First-principles data

formula  space group  system  functional  remark  result
AgNaO  I4/mmm  -  PBE+D3(BJ)  -  orientationally averaged effective hole mass (harmonic average) 2.710 m₀
MoSeTe  P63mc  -  PBE+D3(BJ)  -  orientationally averaged effective hole mass (harmonic average) 1.070 m₀; G_H 41.40 GPa; aggregate Young's modulus Y (VRH) 98.71 GPa; single-crystal elastic constant C11 159.2 GPa; single-crystal elastic constant C12 34.42 GPa
ZrSi5N8  Pm  -  GFN1-xTB (tight binding)  -  orientationally averaged effective hole mass (harmonic average) 2.100 m₀; G_H 52.44 GPa; aggregate Young's modulus Y (VRH) 141.2 GPa; isotropic Poisson ratio (VRH) 0.346; isotropic aggregate V_P 8.109 km/s
Ga2AlN3  P-3m1  same cell size and shape as AlSc2N3  GGA-PBE  -  orientationally averaged effective hole mass (harmonic average) 0.743 m₀; G_H 69.02 GPa; aggregate Young's modulus Y (VRH) 174.5 GPa; single-crystal elastic constant C11 321.2 GPa; single-crystal elastic constant C12 48.25 GPa
Pb4SSe2Te  C2/m  uniaxial strain ∥ [010]: +1%  GGA-PBE  -  orientationally averaged effective hole mass (harmonic average) 0.117 m₀; strain energy 0.514 meV/atom; uniaxial normal stress (compression negative) 0.536 GPa
In2BiLaO6  P-3m1  (0001) in-plane biaxial strain of -2.4%  PBE+D3  -  orientationally averaged effective hole mass (harmonic average) 1.924 m₀; strain energy 11.27 meV/atom; mean biaxial stress (tension positive) -4.866 GPa
Mg2BiCl  R3m  -  PBE+D3(BJ)  doubtful: the gap is so narrow that the bands may be inverted  orientationally averaged effective hole mass (harmonic average) 0.070 m₀
Ga2TeSe  R3m  -  r²SCAN+D3(BJ)  -  orientationally averaged effective hole mass (harmonic average) 0.300 m₀; G_H 18.32 GPa; aggregate Young's modulus Y (VRH) 45.12 GPa; single-crystal elastic constant C11 90.00 GPa; single-crystal elastic constant C12 22.19 GPa